Calculated properties

formula  symmetry  system  method  DOS within ~0.4 eV of EF [states/eV per atom]
rhombohedral Sc4Rh2Ga  R-3m  -  r2SCAN+SOC  0.549
tetragonal Ti5Ru4Ga  P4/mmm  neutral vacant ruthenium site (site 1 of 2), supercell size: 40 atoms  GGA-PBEsol  0.549